DFT results

compound, symmetry, case, functional, remark, "vertical PL energy, conduction band electron captured by the defect at q = +3 [eV]", vertical absorption energy for exciting an electron from the defect at charge +2 to the conduction band [eV]
monoclinic HfO2, P21/c, "interstitial Co, net spin 2 μB at charge +3 and 1 μB at charge +2", HSE06, such energies were too low in their lab check, 3.80, 5.54